Calculations on substitutional W on Si sites at the (114)[1$\bar{1}$0] symmetric tilt grain boundary of C11b-WSi$_2$ (substituting for Si 0.7 Å from the boundary plane, one antisite atom per 0.82 nm²) with r2SCAN (remark: not checked against measurements) yield a segregation energy from a substitutional site in bulk WSi2 (negative if bound) of -2.56 eV. Calculations on tungsten on Si sites in the tetragonal WSi$_2$(110) / Ti-terminated TiN(111) coincidence interface (substituting on the most open Si site, one antisite atom per 0.71 nm², matched at 4:9 surface cells, rotated by 0.2°, TiN strained by 1.2% and 0.4%) with r2SCAN (remark: not checked against measurements; an idealized interface, with no sites tried inside the TiN) yield a segregation energy from a substitutional site in bulk WSi2 (negative if bound) of -2.41 eV.